Calculated properties

| crystal | symmetry | system | theory | remark | result |
|---|---|---|---|---|---|
| Rh | Fm-3m | self-supporting film (orientation (110), thickness 1.21 nm), slab of 9 atomic layers, ordered O adlayer (9.8 atoms/nm²) on the top surface | RPBE on rescaled r2SCAN geometries | functionals differ widely on its moments | maximum magnetic moment per atomic site 0.00 Bohr magnetons |
| non-crystalline In–Ga–Zn oxide with [In]:[Ga]:[Zn] = 4:2:3 | - | O atom (bonded to 3 In and 1 Zn; 3.31 Å from the defect) at interstitial H (charge +1; as a hydroxyl; nearest metals In at 2.6 Å, In at 2.7 Å, Zn at 2.9 Å, In at 3.2 Å and In at 3.3 Å) | HSE06 on r2SCAN geometries | such values missed their lab check; a learned potential made the glass | oxygen-17 quadrupolar coupling C_Q 2.49 MHz |
| solution-phase equilibrium [Ni(H3SiO4)(H2O)5]⁺ ⇄ [Ni(H3SiO4)(OH)(H2O)4] + H⁺ (solvent: water) | - | ligand, in any protonation state: silicate | ωB97M-V/SMD//B3LYP-D4 with 12 explicit outer waters | this method missed its lab check; the method's mean absolute error on like measurements is 1.6 log units | −log₁₀ Ka (T = 25 °C) 9.0; standard Gibbs free energy of reaction at 25 °C 51.2 kJ/mol |
| amorphous Si3N4 with 4.3 NH2 and 4.3 NH per 100 Å² of surface | - | reaction N-H* + MoOF4 → N-MoOF3* + HF at a full inhibitor layer of acetylacetone (enol) (bound by Hacac + NH2* → C5H7O2* + NH3; 3.4 per nm²), less one molecule per cell,, at a gas pressure of 10 Pa, in a 1.16 nm² simulation cell | transition-state theory on r2SCAN+rVV10 | not checked against measurements; its edge-sharing tetrahedra may be unusually reactive; one patch of a glass that a learned potential made; the slab has a lower form; with estimated vibrations | Ea(from adsorbed state, 400 °C) in the Arrhenius rate law 1.90 eV; log10 of the prefactor of the reaction from the adsorbed state in s⁻¹ at 400 °C 13.2; decadic logarithm of the rate coefficient in s⁻¹ for reaction out of the adsorbed state at 400 °C -1.0; log10 of the reaction probability at 400 °C -8.9 |
| short-circuited metal-ferroelectric-metal capacitor of P4mm PbTiO3(001) with RuO2-terminated SrRuO3(001) as the metal | - | 17 cation planes thick, ending in PbO, at -2% biaxial strain, cubic perovskite SrRuO3 strained to fit the film, abrupt single-domain model, at the interface that the polarization points toward | r2SCAN+rVV10 | not checked against measurements | interfacial Pb–Ru contact density (Pb in the film, Ru in the electrode) 27.7 per nm²; length of the shortest contact between lead in the film and ruthenium in the electrode 3.25 Å; mean separation of film Pb and electrode Ru atoms in contact across the interface 3.25 Å; interfacial Pb–Sr contact density (Pb in the film, Sr in the electrode) 6.9 per nm²; length of the shortest contact between lead in the film and strontium in the electrode 3.95 Å; mean separation of film Pb and electrode Sr atoms in contact across the interface 3.95 Å |
| α-AlF3 | R-3c | Co_i center | hybrid DFT (HSE06) | the guest may have taken a host atom's site | shortest Co–F separation, defect charge +3 1.81 Å |
| gas-phase dissociative ionization e⁻ + Mo(CO)3(CNMe) → Mo(CO)3 + CNMe⁺ + 2 e⁻ | - | CNMe: methyl isocyanide | r2SCAN-D4//ωB97X-D3(BJ) | not checked against measurements | thermochemical reaction threshold ΔE(0 K) 12.96 eV |
| F-terminated bixbyite In2O3(111) (3.4 F nm⁻²) | - | ligand transfer F* + Si(CH3)3(NMe2) → NMe2* + SiF(CH3)3, which hands NMe2 to a top In atom (originally bonded to 3 O and 3 F), 1.78 nm² surface cell | r2SCAN+rVV10 | the product has a lower form | d_N-In (new bond, product) 2.23 Å |
| bare, unpassivated amorphous Al2O3 | - | surface Al atom (bonded to 4 O; 1.8 Å below the surface's top heavy atom; one of 9 alike) | PBEsol ΔSCF on r2SCAN+rVV10 geometries | one small patch, and a learned potential made the glass | binding energy offset of the aluminum 2p3/2 photoemission peak from the substrate's own peak 0.10 eV |
| zinc blende SiGe | - | Pt_Si center, ordered phase of the alloy, minimum-energy defect configuration at each q | hybrid DFT (HSE06) | the spin is unsure; not checked against measurements | min eig(Pij), elastic dipole tensor, q = -1, EF − E_VBM = 0 (positive for expansion) -6.3 eV; intermediate principal double-force moment of the defect (elastic dipole, positive = expansive), charge -1, Fermi level at the top of the valence band -0.5 eV; largest principal elastic dipole component, q = -1, Fermi level referenced to and set at the VBM (positive sign for lattice dilation) 8.7 eV |
| O vacancy occupied by a single H atom in amorphous In-Ga-Zn-O (In:Ga:Zn = 1:3:6) | - | q = 0, H–Zn = 1.63 and 1.70 Å, nearest O at 2.79 Å from H | DFT (r2SCAN) | a learned potential made the glass | Bader charge of H -0.42 e |
| H-passivated AlN(0001) | - | reaction In(CH3)3(g) + H* → In(CH3)2* + CH4(g) (exchange with a surface group; the molecule's C atom bonds to the surface group's H atom, and the rest of the molecule stays on the surface) at a surface Al atom, three out of four top-layer atoms carry H, 1.00 nm² simulation cell | ωB97M-V//r2SCAN+rVV10 | not checked against measurements; other bonds change too | reaction energy from separated reactants to separated products -3.09 eV |
| pristine ruthenium (0001) substrate | - | C atom (bonded to 3 F and C; C-F 1.33 to 1.37 Å, C-C 1.50 Å) of intact adsorbed hexafluoroacetylacetone (enol), surface concentration Γ = 0.99 nm⁻² | RPBE ΔSCF on r2SCAN+rVV10 geometries | its lab check passed, but had no case like this | BE(C 1s) relative to the Fermi edge with single-line experimental calibration 291.36 eV |
| interstitial Ga in a-SiCN:H with 39 at.% H | - | charge +3, Fermi level at the gap centre, ⟨lowest-energy site⟩ averaged over the simulation cells | DFT (r2SCAN) | not checked against measurements; the glass is a bond-switching model; the glass settled further in some cells | dissolution energy relative to bulk Ga 6.43 eV; solution energy relative to an isolated Ga atom 3.59 eV |
| isolated Bi atom on free-standing Stone-Wales-defected graphene | - | where the atom settles on the sheet | r2SCAN+rVV10 | - | Bader charge of Bi 0.45 e; local magnetic moment on the Bi atom from Hirshfeld partitioning 0.98 Bohr magnetons; net spin magnetization 1 Bohr magnetons; r_min(Bi–C) 2.39 Å |
| H-terminated Si(100)-(2×1) with one H per dimer atom | - | reaction Si-H* + GaMe3 → Si-GaMe2* + CH4 (ligand exchange on a hydrogen-ended surface), 1.18 nm² surface cell | ωB97M-V//r2SCAN+rVV10 with a CCSD(T) cluster correction | not checked against measurements | E_ads before reaction (negative = bound) -0.49 eV; reaction energy from separated reactants to separated products -0.92 eV; ΔE_rxn from the separated reactants to the adsorbed products, prior to desorption -1.11 eV; product desorption energy 0.19 eV |
| oxygen at the coincidence interface joining Ir(111) to bcc Ta(110) | - | Γ = 1/0.77 atoms/nm², 6:5 interface supercell, twisted by 19.5°, Ta lattice strained 0.8% and -1.3% | DFT-PBEsol | the same calculation in r2SCAN missed its lab check; an idealized interface, with no sites tried inside the Ta; the conductor would break within itself first | effect of solute on work of separation, per solute atom, Rice-Wang (positive = cohesion-enhancing, negative = embrittling), Ir-side fracture surface carrying the solute 1.56 eV |
| Al | Fm-3m | Cu-F pair (Cu on Al's site and F off-centre on a vacant Al site), 108-site supercell, 4.26 Å apart, on lattice sites 2.82 Å apart, sharing no host neighbours, F beside 3 Al | DFT (r2SCAN) | - | change in relaxation volume upon pair formation 0.7 Å3; largest shift in position of any host atom 0.17 Å; Bader charge on Cu -0.87 e; shortest copper-aluminum distance 2.72 Å; displacement of Cu from the ideal lattice site 0.07 Å; Bader charge on F -1.05 e |
| HfN | Fm-3m | - | DFT (r2SCAN) | - | mean net Bader charge per Hf atom 1.97 e; mean net Bader charge per N atom -1.97 e |
| surface step IrF* + H* → Ir* + HF* on the Ir(211) surface | - | - | rev-vdW-DF2 | the saddle is only one stage's, and another may be higher; DFT didn't follow the whole path | Ir-F bond length in the transition state (breaking bond) 2.11 Å; TS F···H distance (bond formation) 1.25 Å; modulus of the imaginary harmonic frequency of the transition structure on a rigid slab 1010 1/cm; q_ads(TS), net Bader charge -0.04 e; ΔE_ZPE‡ for the forward reaction -0.07 eV |
| F on O's site in amorphous InGaZnO4 (cooled at 3 K/ps) | - | Fermi level at the conduction band minimum, against ½F2 and ½O2 | DD-PBE0 | a learned potential made the glass; not checked against measurements; some sites trap no further electrons | site-to-site variation (standard deviation) of ΔHf for the defect with charge +1 0.41 eV |
| SiCl3I* → SiCl2I* + Cl* on the Si-terminated tetragonal MoSi2(112) surface | - | - | r2SCAN+rVV10//rev-vdW-DF2 | not checked against measurements | surface reaction energy ΔE, each adsorbate in its own cell -1.61 eV |
| oxidative addition Ru(CO)4(g) + SiH2Cl2(g) → Ru(SiH2Cl)Cl(CO)4(g) | - | - | ωB97X-D3(BJ) | - | separation in the product of the silicon and chlorine atoms whose bond was cleaved 2.99 Å; Mayer bond order of the broken Si-Cl bond in the product 0.08; Ru-Si distance in the product (new bond) 2.41 Å; Ru–Si Mayer bond order in the product (new bond) 0.76; Ru-Cl distance in the product (new bond) 2.40 Å; Ru–Cl Mayer bond order in the product (new bond) 0.89 |
| wurtzite AlN with Mg on 8.33% of the cation sites and Si on 8.33% of the cation sites | - | (0001) film at 0% biaxial strain, one quasi-random Al40Mg4Si4N48 cell | r2SCAN+rVV10 | this method missed its lab check | optical dielectric constant normal to the c-axis 4.22; εzz^∞ (z ∥ c) 4.42 |